First-principles data

Q: What does r²SCAN give for a Cr substitutional on Pd (CrPd) (site 1 of 2) in palladium nickel selenide (Pd3NiSe4) [P42/m, No. 84] (1 out of 12)?
A: The substitutional energy is -0.26 eV.

Q: What does r²SCAN give for a Rh substitutional on Zn (RhZn) in lithium niobate-type zinc metagermanate (1 out of 8)?
A: The substitutional energy is 3.80 eV.

Task: estimate the LDA result for a Sn substitutional on Ga (SnGa) in scandium gallium oxide (Sc3GaO) [P63/mmc, No. 194] (1 out of 6) (remark: doubtful: it includes the strain energy of another functional's geometry).
Answer: substitutional energy -0.36 eV

Task: estimate the r²SCAN result for a Bi substitutional on As (BiAs) in orthorhombic Cu3AsS4 (1 out of 4).
Answer: substitutional energy 0.44 eV